Computed values

We ran r²SCAN on hexagonal B₂Mg and found that its mean linear thermal expansion coefficient at 300 K within the full quasi-harmonic approximation (r2SCAN) is 8.8 10⁻⁶/K and its proportion of the expansion from positive-γ modes canceled by negative-γ modes at 300 K in r²SCAN is 0.0 %. Experimentally, it has a linear thermal expansion coefficient of 8.3 10⁻⁶/K (298 K, approximate value).
We ran r²SCAN on hexagonal scandium hafnium aluminum carbide (ScHfAl₃C₄) in P6₃mc, #186 and found that its mean linear thermal expansion coefficient at 300 K within the full quasi-harmonic approximation (r2SCAN) is 7.1 10⁻⁶/K and its proportion of the expansion from positive-γ modes canceled by negative-γ modes at 300 K in r²SCAN is 0.0 %.
We ran r²SCAN on DyPdGa2 in Cmcm and found that its mean linear thermal expansion coefficient at 300 K within the full quasi-harmonic approximation (r2SCAN) is 14.1 10⁻⁶/K and its fraction of the positive contribution to thermal expansion canceled by modes with negative Grüneisen parameters at 300 K (r2SCAN) is 0.0 %.
We ran r²SCAN on half-Heusler PdSbY and found that its mean linear thermal expansion coefficient at 300 K within the full quasi-harmonic approximation (r2SCAN) is 11.5 10⁻⁶/K and its proportion of the expansion from positive-γ modes canceled by negative-γ modes at 300 K in r²SCAN is 0.0 %.
We ran r2SCAN, fully quasi-harmonic on rhombohedral Al₂CaO₇Sb₂ in R32, #155 and found that its mean linear thermal expansion coefficient at 300 K within the full quasi-harmonic approximation (r2SCAN) is 6.4 10⁻⁶/K.
When HoPd2Pb in Fm-3m is calculated with r²SCAN, the mean linear thermal expansion coefficient at 300 K within the full quasi-harmonic approximation (r2SCAN) is 29.2 10⁻⁶/K and the fraction of the positive contribution to thermal expansion canceled by modes with negative Grüneisen parameters at 300 K (r2SCAN) is 0.0 %.
We ran r2SCAN+rVV10, fully quasi-harmonic on rocksalt LaSb and found that its mean linear thermal expansion coefficient at 300 K within the full quasi-harmonic approximation (r2SCAN) is 9.8 10⁻⁶/K.
We ran r²SCAN on monazite-type O₄PTb and found that its mean linear thermal expansion coefficient at 300 K within the full quasi-harmonic approximation (r2SCAN) is 7.9 10⁻⁶/K and its fraction of the positive contribution to thermal expansion canceled by modes with negative Grüneisen parameters at 300 K (r2SCAN) is 2 %.